{"compound": "MnAlTe4", "space_group": "P2/m, #10", "system": "2D sheet, layer count 1", "method": "optB88-vdW", "electron spin polarization in an energy window around E_F [%]": 16.15, "largest local spin magnetic moment μ_spin [μ_B]": 2.990}
{"compound": "Cu2ZnSnO4", "space_group": "Pmm2, #25", "system": "Mg substitutional on Cu (MgCu) (site 1 of 2), on 1 of 8 sublattice sites", "method": "rVV10", "electron spin polarization in an energy window around E_F [%]": 3.82, "net spin magnetic moment per cell [μ_B]": 0.234, "largest local spin magnetic moment μ_spin [μ_B]": 0.531}